DFT results

glassy In–Sn–O (31.7 at.% In, 6.9 at.% Sn and 61.4 at.% O)
functional: r2SCAN
remark: a learned potential made the glass
ε(0): 15.494

glassy In–Ga–O (32.4 at.% In, 7.6 at.% Ga and 60 at.% O)
functional: r2SCAN+rVV10
remark: a learned potential made the glass; this method failed its lab check; its conductivities tend to be low
thermal conductivity (Allen-Feldman, 300 K): 0.806 W m⁻¹ K⁻¹
thermal diffusivity α at room temperature: 0.320 mm²/s

glassy InGeSe (atomic ratio In:Ge:Se = 6:5:89)
functional: r2SCAN+rVV10
remark: a learned potential made the glass; this method failed its lab check; its conductivities tend to be low
Allen-Feldman thermal conductivity at 100 K: 0.125 W m⁻¹ K⁻¹
Allen-Feldman thermal conductivity at 150 K: 0.130 W m⁻¹ K⁻¹
Allen-Feldman thermal conductivity at 200 K: 0.133 W m⁻¹ K⁻¹
Allen-Feldman thermal conductivity at 250 K: 0.134 W m⁻¹ K⁻¹
Allen-Feldman thermal conductivity at 400 K: 0.135 W m⁻¹ K⁻¹
Allen-Feldman thermal conductivity at 500 K: 0.136 W m⁻¹ K⁻¹

amorphous SrTiO3, Ga on Ti's site
functional: HSE06
remark: this method failed its lab check; a learned potential made the glass; the carrier often lies away from the defect
CTL standard deviation across sites, (-1/-2), relative to E_VBM: 0.12 eV
CTL standard deviation across sites, (-2/-3), relative to E_VBM: 0.36 eV

glassy Zn–Sn–In–O (27.5 at.% Zn, 9.6 at.% Sn, 6.5 at.% In and 56.4 at.% O)
functional: r2SCAN+rVV10
remark: a learned potential made the glass
mass density ρ_m: 6.08 g cm⁻³

glassy Si–Sc–Al–O (24.6 at.% Si, 7.7 at.% Sc, 2.8 at.% Al and 64.9 at.% O)
functional: a learned potential
dens.: 2.498 g cm⁻³
atomic number density: 69.925 atoms/nm³
mean cation coordination number: 4.310

glassy Al–La–O–N (33 at.% Al, 12.2 at.% La, 29.1 at.% O and 25.8 at.% N)
functional: r2SCAN+rVV10
remark: a learned potential made the glass
minimum thermal conductivity at room temperature (Cahill-Pohl model): 1.1 W m⁻¹ K⁻¹
Cahill–Pohl κ_min in the high-temperature limit: 1.3 W m⁻¹ K⁻¹
longitudinal acoustic velocity: 6.45 km/s
transverse sound speed c_T: 3.44 km/s

glassy Si–Sr–O–N (27.3 at.% Si, 11.7 at.% Sr, 50 at.% O and 11 at.% N)
functional: r2SCAN+rVV10
remark: a learned potential made the glass; this method failed its lab check; its conductivities tend to be low
Allen-Feldman thermal conductivity at 600 K: 0.859 W m⁻¹ K⁻¹